Rb3NdY2S6 (C2/m) by r²SCAN+rVV10 => distance to the next valence band 0.00 eV
trigonal RbAgAl2Cl8 (P-3) by r²SCAN+rVV10 => distance to the next valence band 0.00 eV
monoclinic K6ICl5 (C2/m) by r²SCAN+rVV10 => distance to the next valence band 0.00 eV
C24H36N2O4S2 (P-1) by r²SCAN+rVV10 => distance to the next valence band 0.29 eV
monoclinic Cs2LaTbS4 (P2/m) by r²SCAN+rVV10 => distance to the next valence band 0.00 eV
triclinic Ba3Ga3N5 (P-1) by DFT (r2SCAN) => distance to the next valence band 0.05 eV
orthorhombic BaSr2Te3 (Immm) by r²SCAN+rVV10 => distance to the next valence band 0.00 eV
monoclinic Rb3BP2 (C2/c) by r²SCAN+rVV10 => distance to the next valence band 0.01 eV
Ba2DySbO6 (Fm-3m) by DFT (r2SCAN) => distance to the next valence band 0.00 eV
CsAuF4 (Immm) by DFT (r2SCAN) => distance to the next valence band 0.12 eV
BiAlO3 (Pcca) by DFT (r2SCAN) => distance to the next valence band 0.20 eV
orthorhombic BaSr2CdO4 (Cmcm) by DFT (r2SCAN) => distance to the next valence band 0.00 eV
LiNbO3 (Amm2) by DFT (r2SCAN) => distance to the next valence band 0.00 eV
orthorhombic Rb2Pt3S4 (Fmmm) by r²SCAN+rVV10 => distance to the next valence band 0.39 eV
K3AlF6 (Fm-3m) by DFT (r2SCAN) => distance to the next valence band 0.00 eV
rhombohedral BaSr4H10 (R-3m) by DFT (r2SCAN) => distance to the next valence band 0.48 eV
TlLaTiO4 (P4/nmm) by r²SCAN+rVV10 => distance to the next valence band 0.02 eV
orthorhombic GeTe2 (Fdd2) by r²SCAN+rVV10 => distance to the next valence band 0.00 eV
C12H10Cl2N2Zn (P-1) by r²SCAN+rVV10 => distance to the next valence band 0.06 eV
monoclinic BaRh4Se8 (C2/m) by DFT (r2SCAN) => distance to the next valence band 0.03 eV
dissakisite-(La) (CaLaMgAl2Si3O12(OH)) by DFT (r2SCAN) => distance to the next valence band 0.00 eV
NdOBr (P4/nmm) by DFT (r2SCAN) => distance to the next valence band 0.02 eV
tetragonal Na2CdGeS4 (I-4) by r²SCAN+rVV10 => distance to the next valence band 0.33 eV
monoclinic Sr2Sc2O5 (C2/m) by DFT (r2SCAN) => distance to the next valence band 0.22 eV